r2SCAN gives SrAl2ZrO6 (R32) a formation energy of -3.3 eV per atom.

PBE predicts that NbV2Co4B7 (Cmcm) has a volume of 9 Å³/atom.

r2SCAN gives a sheet of Sb2SeTe2 (+2.25% biaxial strain in its plane) a hole eff. mass (directional harmonic avg.) of 0.660 m0.

PBE gives a free-standing 2D crystal of bismuth sulphide (Bi2S3) (uniaxial strain εxx = +3%, x ∥ shortest lattice vector) an electron effective mass of 0.15 m0.

PBE predicts that ordered AlIn0.5Ga0.5O3 (R3) (+2% biaxial strain parallel to (0001), zero out-of-plane strain) has an average nearest-neighbor distance ⟨dNN⟩ of 1.954 Å, a shortest bond length from Al to its first coordination sphere of 1.915 Å and a first-shell Al bond distance (max.) of 2.046 Å.

r2SCAN gives Li13Sn5 (P-3m1) (+0.8% uniaxial strain along [1-100]) a density of states within about 0.4 eV of the Fermi energy of 0.177 states/eV per atom, a strain energy Es of 0.234 meV/atom and a σ_uniaxial (tensile > 0) of 0.499 GPa.

PBEsol gives SnSiGe2 (P-4m2) (+2.4% uniaxial strain along [001]) a strain energy Es of 2.735 meV/atom and a σ_uniaxial (tensile > 0) of 1.347 GPa.

PET-OMat-S (machine-learned potential) predicts that FeCoB2 (Pmn21) (+2% isotropic strain within the (001) plane) has a volume of 8 Å³/atom.

r2SCAN predicts that Hf2Ta3NbC6 (Pm) (-1% biaxial strain in the (001) plane) has a density of states within about 0.4 eV of the Fermi energy of 0.266 states/eV per atom, a strain energy Es of 4.663 meV/atom and an average in-plane stress (tensile positive) of -6.541 GPa.

rev-vdW-DF2 predicts that PbGeBr2I2 (R-3m) has a mass density of 5.393 g/cc, an average nearest-neighbor distance ⟨dNN⟩ of 3.049 Å, a lattice parameter along the a axis of 4.282 Å, a c-axis lattice parameter of 40.34 Å and a mean distance between the bromine site and the 3 closest atoms of 2.886 Å.

PBEsol predicts that B2 CuZr (+3% biaxial strain parallel to (111), zero out-of-plane strain) has a density of states within about 0.2 eV of the Fermi energy of 1.436 states/eV per atom, an average Fermi velocity of 2.835 10⁵ m/s, a strain energy Es of 26.21 meV/atom and an average in-plane stress (tensile positive) of 7.627 GPa.

LDA gives V2PBr (Amm2) a density of states within about 0.4 eV of the Fermi energy of 0.911 states/eV per atom and a largest local spin magnetic moment μ_spin of 1.330 μ_B.

PET-OMat-S (machine-learned potential) predicts that GaSc2H9 (P-3m1) (remark: without LO-TO splitting) has a highest phonon wavenumber at q = 0 (without LO–TO splitting) of 1846 cm^-1.

r2SCAN gives CsEuGa4H4 (P2/m) a density of states at the Fermi energy of 0.362 states/eV per atom, a spin polarization ratio near the Fermi energy of 59.47 % and a largest local spin magnetic moment μ_spin of 6.550 μ_B.

HSE03 predicts that ordered Hf0.75Zr0.25O2 (I-42m) has a calculated energy band gap of 5.8 eV.

MACE-MPA-0 (machine-learned potential) predicts that NbMoRuCo (Pmmm) (remark: without LO-TO splitting) has a highest phonon wavenumber at q = 0 (without LO–TO splitting) of 208 cm^-1.

RPBE predicts that zinc silicon nitride (ZnSiN2) (R3m) has a volume of 11 Å³/atom.

r2SCAN predicts that cubic perovskite lead metastannate has a Hill-averaged shear modulus GH of 94.57 GPa, an isotropic Young's modulus in the Voigt–Reuss–Hill (VRH) scheme of 240.9 GPa, an elastic constant C11 of 317.8 GPa, an elastic constant C12 of 107.2 GPa and an elastic constant C44 of 88.03 GPa.

GFN1-xTB (tight binding) predicts that ordered AlP0.5As0.5 (R3m) has an elastic constant C44 of 27.80 GPa, a Poisson's ratio (Voigt–Reuss–Hill average) of 0.294, an empirical-model Hv of 4.927 GPa, a speed of sound (longitudinal, polycrystalline) of 6.020 km/s, a S-wave velocity of the polycrystalline material of 3.252 km/s and a Debye characteristic temperature from elastic data of 388.6 K.

PET-OMAD-S+D3(BJ) (machine-learned potential) gives NaSrIn3P4 (P-43m) a lowest optical phonon frequency at Γ (imaginary shown as negative) of 61.97 cm^-1.

MACE-MPA-0 (machine-learned potential) gives ordered Al0.5In0.5GaO3 (R3) a B0 of 184 GPa.

PBE predicts that HgBi2 (P6/mmm) has a mass density of 11.09 g/cc, an average nearest-neighbor distance ⟨dNN⟩ of 3.292 Å, a lattice parameter along the a axis of 5.674 Å, a c-axis lattice parameter of 3.323 Å and a mean distance between the mercury site and the 14 closest atoms of 3.623 Å.

PBEsol predicts that ZrPtSi2 (Pmn21) (+2.4% biaxial strain parallel to (001), zero out-of-plane strain) has a density of states within about 0.2 eV of the Fermi energy of 0.301 states/eV per atom, a strain energy Es of 21.23 meV/atom and an average in-plane stress (tensile positive) of 8.598 GPa.

r2SCAN gives ordered Ba0.5Sr0.5HfO3 (Imm2) (at a pressure of 20 GPa) a lattice parameter along the a axis of 5.652 Å, a cell length b of 7.950 Å, a c-axis lattice parameter of 5.708 Å, a mass density of 8.778 g/cc and an average nearest-neighbor distance ⟨dNN⟩ of 2.118 Å.